Calculated properties

Calculations on the reaction O-H* + HfCp2Cl2 → O-Hf(C5H5)2Cl* + HCl (HfCp2Cl2 = dichlorobis(cyclopentadienyl)hafnium) at a full inhibitor layer of (dimethylamino)trimethylsilane (bound by SiMe3(NMe2) + H* → SiC3H9* + C2H7N; 2.8 per nm²), less one molecule per cell, on amorphous SiO2 surface bearing 4.1 OH groups per nm² (1.45 nm² cell, gas at 10 Pa) with transition-state theory on optB88-vdW//r²SCAN+rVV10 (remark: not checked against measurements; one patch of a glass that a learned potential made; the slab has a lower form; with estimated vibrations) yield an Arrhenius activation energy at 250 °C, relative to the adsorbed state of 1.41 eV, a log k (base 10, k in s⁻¹) for the surface reaction from the adsorbed state at 250 °C of -1.8, a log10 of the reverse rate constant in s⁻¹ at 250 °C of 11.9, an Arrhenius desorption energy E_des of the gaseous product, T = 250 °C of 0.34 eV, a log10 of the rate coefficient for desorption of the gaseous product in s⁻¹ at 250 °C of 12.3 and a log10 of the reactive sticking coefficient at 250 °C of -10.0.

With transition-state theory on HSE06-D3(BJ)//r²SCAN+rVV10, we obtain for the reaction [C5H13O2Si]* + Hf(NEtMe)4 → NEtMe* + [C5H13O2Si]Hf(NEtMe)3* (Hf(NEtMe)4 = tetrakis(ethylmethylamido)hafnium) at a full inhibitor layer of trimethoxy(propyl)silane (bound by Si(nPr)(OMe)3 + H* → SiC5H13O2* + CH4O; 2.5 per nm²) on amorphous HfO2 surface bearing 6.7 OH groups per nm² (1.19 nm² cell, gas at 10 Pa) (remark: not checked against measurements; from a constrained structure, not a true saddle; one patch of a glass that a learned potential made; with estimated vibrations) an Arrhenius activation energy at 250 °C, relative to the adsorbed state of 2.78 eV, a log k (base 10, k in s⁻¹) for the surface reaction from the adsorbed state at 250 °C of -17.4 and a log10 of the reactive sticking coefficient at 250 °C of -31.3.

Calculations on the reaction [C2H5O]* + Hf(NMe2)4 → NMe2* + [C2H5O]Hf(NMe2)3 (Hf(NMe2)4 = tetrakis(dimethylamido)hafnium) at a full inhibitor layer of ethanol (bound by EtOH → C2H5O* + ½ H2; 6.7 per nm²) on bare TiN(100) (1.78 nm² cell, gas at 10 Pa) with transition-state theory on optB88-vdW//r²SCAN+rVV10 (remark: not checked against measurements; from a constrained structure, not a true saddle; with estimated vibrations) yield an Arrhenius activation energy at 250 °C, relative to the adsorbed state of 4.31 eV, a log k (base 10, k in s⁻¹) for the surface reaction from the adsorbed state at 250 °C of -33.8 and a log10 of the reactive sticking coefficient at 250 °C of -46.7.

Calculations on the reaction toluidine → C7H8N* + H* (by C-H scission; toluidine = p-toluidine) on clean Cu(111) (0.88 nm² cell, gas at 10 Pa) with transition-state theory on rev-vdW-DF2//r²SCAN+rVV10 (remark: this method missed its lab check on sticking probabilities) yield an Arrhenius activation energy at 250 °C, relative to the adsorbed state of 1.23 eV, a log k (base 10, k in s⁻¹) for the surface reaction from the adsorbed state at 250 °C of 1.0, a log10 of the reverse rate constant in s⁻¹ at 250 °C of 7.8 and a log10 of the reactive sticking coefficient at 250 °C of -8.3.